Simulation summary

InTi in Pnma, no. 62
functional: LDA
calculated band gap: 0.0 eV

C2N4Ti3V3 in P3m1, no. 156
functional: MACE-MPA-0 (machine-learned potential)
volume: 9 Å³/atom

FSe2Ta in Imma, no. 74
functional: PBEsol
volume: 25 Å³/atom

BeLi2S2 in Ibam, no. 72
functional: r2SCAN
remark: doubtful
hole mass (harmonic mean over directions): 0.857 m_e

ordered HgSn0.5Ge0.5P2 in I-4, no. 82, with the lattice vectors of Hg2SnGeAs4
functional: HSE06
calculated band gap: 0.0 eV

ordered Rb0.5Cs0.5ZnP in P-3m1, no. 164
functional: PBEsol
electron effective mass: 0.36 m_e

Hf3S4Te2 in C2/m, no. 12, under biaxial strain of -2% in the (100) plane
functional: rVV10
lowest optical phonon at the zone centre (negative if imaginary): 48.66 cm⁻¹

CdCl6GeK2 in R3, no. 146
functional: r2SCAN
formation energy: -1.6 eV/atom

CsAsSTe in R3m
functional: LDA
lowest optical phonon at the zone centre (negative if imaginary): 42.38 cm⁻¹

GdI6In2Rb in R3, no. 146
functional: PBEsol
hole mass (harmonic mean over directions): 0.643 m_e
shear modulus (Hill average): 2.15 GPa
Young's modulus (Hill average): 6.07 GPa
elastic constant C11: 15.99 GPa
elastic constant C12: 13.60 GPa
elastic constant C13: 9.07 GPa

ScInCl4Br2 in C2
functional: PET-OMAD-S+D3(BJ) (machine-learned potential)
volume: 26 Å³/atom

rubidium germyl (RbGeH3) in R3m, no. 160
functional: QSGW
calculated smallest direct gap: 3.721 eV